First-principles data

* intermetallic Co3Pt4Cu5 (P3m1, trigonal): HISS total magnetic moment per atom 0.38 μ_B/atom
* CCrN2Ta2 (I4/mmm, tetragonal): HISS total magnetic moment per atom 0.46 μ_B/atom
* H4MnNP3S6 (R3, rhombohedral): DFT (r2SCAN) total magnetic moment per atom 0.33 μ_B/atom
* Zr2TaMn3 (P4/mmm): DFT (LDA) total magnetic moment per atom 0.00 μ_B/atom
* Ni3Sn-type InNi3, at a pressure of 4 GPa: HSE12s total magnetic moment per atom 0.56 μ_B/atom
* copper palladium tin sulfide (CuPdSn2S6) (Cm, monoclinic): optB88-vdW (remark: doubtful: the run may have ended in a false, metastable or unconverged electronic or spin state) total magnetic moment per atom 0.00 μ_B/atom
* CrOCl, sheet, -1% uniaxial strain in its plane, at right angles to a shortest lattice vector: hybrid DFT (HSE06) total magnetic moment per atom 1.00 μ_B/atom
* vanadium tin selenide (VSn3Se8) (P2/m, monoclinic): rev-vdW-DF2 total magnetic moment per atom 0.07 μ_B/atom